First-principles data

## rutile (titanium dioxide), Co dopant on a Ti site (Co_Ti), total magnetic moment 1 μB for q = 0 and 2 μB for q = -1, metastable configuration at q = -1
HISS results
remark: the same atoms are lower as another defect; a lower electronic state was found; depends on the cell's size; the host also self-traps holes; such values missed their lab check
vertical photoionization energy for hole emission from charge state 0: 2.09 eV

## baddeleyite-type hafnium oxide, N–Ta defect pair (N_O–Ta_Hf), O site surrounded by 4 Hf atoms averaging 2.20 Å away, m_tot(q = +1) = 1 μB, m_tot(q = 0) = 0 μB, q = +1 not in its ground-state configuration
r²SCAN results
remark: one charge is never the lowest (negative U); the host also self-traps holes; such energies were too low in their lab check
vertical photoionization energy for hole emission from charge state +1: 1.70 eV

## β-gallium oxide in C2/m, Ca–vacancy defect pair (Ca_Ga–V_Ga), Ga site of CN 4 (mean Ga–O 1.84 Å) plus Ga site of CN 6 (mean Ga–O 2.00 Å), net spin 2 μB at charge +2, 1 μB at charge +1, metastable at charges +2 and +1
DD-r2SCAN results
remark: one charge is never the lowest (negative U); the same atoms are lower as another defect; may be a broken-symmetry spin state; the host also self-traps holes; such values missed their lab check
vertical photoionization energy for hole emission from charge state +2: 2.25 eV

## α-quartz SiO2 in P3221, C on O's site next to interstitial Li, net spin 1 μB at charge +2 and 2 μB at charge +1, in a metastable form at charge +1
r²SCAN results
remark: one charge is never the lowest (negative U); the pair isn't bound at some charges; such energies were too low in their lab check
vertical absorption energy for exciting an electron from the defect at charge +1 to the conduction band: 5.59 eV
photon energy of vertical emission on hole capture at charge +1, if radiative: 1.02 eV

## ordered Hf₀.₅Zr₀.₅O₂ in Pc, Al dopant on a Zr site (Al_Zr), spin-polarized, total moment 1 μB at charge state 0 and 0 μB at charge state -1
HSE06 results
remark: the same atoms are lower as another defect; the host also self-traps holes; such energies were too low in their lab check
vertical photoionization energy for hole emission from charge state 0: 2.54 eV

## bixbyite In2O3 in Ia-3, Te on O's site, net spin 1 μB at charge +1 and 0 μB at charge 0
DD-r2SCAN results
remark: one charge is never the lowest (negative U); such values missed their lab check
vertical absorption energy for exciting an electron from the defect at charge 0 to the conduction band: 2.09 eV

## aluminum nitride (AlN), Cl dopant on a N site (Cl_N), spin-polarized, total moment 0 μB at charge state 0 and 1 μB at charge state -1
r²SCAN results
remark: such energies were too low in their lab check
vertical absorption energy for exciting an electron from the defect at charge -1 to the conduction band: 0.96 eV
photon energy of vertical emission on hole capture at charge -1, if radiative: 3.95 eV

## monoclinic ZrO2 in P21/c, Ir on Zr's site, net spin 4 μB at charge +3 and 3 μB at charge +2
DD-r2SCAN results
remark: the spin is unsure; the host also self-traps holes; such values missed their lab check
vertical photoionization energy for hole emission from charge state +3: 1.95 eV

## silicon (Si), F–O defect pair (Fᵢ–Oᵢ), total magnetic moment 1 μB for q = 0 and 0 μB for q = -1, metastable configuration at q = -1
DD-r2SCAN results
remark: one charge is never the lowest (negative U); one charge would lose its carrier to a band; such values missed their lab check
vertical absorption energy for exciting an electron from the defect at charge -1 to the conduction band: 0.11 eV
photon energy of vertical emission on hole capture at charge -1, if radiative: 1.04 eV

## tetragonal strontium titanate in I4/mcm, Mn dopant on a Ti site (Mn_Ti), spin-polarized, total moment 4 μB at charge state -1 and 5 μB at charge state -2
HSE06 results
remark: depends on the cell's size; may include a distortion of the host itself; such energies were too low in their lab check
vertical absorption energy for exciting an electron from the defect at charge -2 to the conduction band: 1.96 eV
photon energy of vertical emission on hole capture at charge -2, if radiative: 1.39 eV

## β-Si3N4 in P63/m, O on N's site next to interstitial H, on the N site with 3 Si neighbours at a mean 1.74 Å, net spin 1 μB at charge -1 and 0 μB at charge -2, in a metastable form at charge -1
HISS results
remark: one charge is never the lowest (negative U); it has rearranged away from the named sites; the pair isn't bound at some charges; such values missed their lab check
vertical absorption energy for exciting an electron from the defect at charge -2 to the conduction band: 4.07 eV
photon energy of vertical emission on hole capture at charge -2, if radiative: 2.55 eV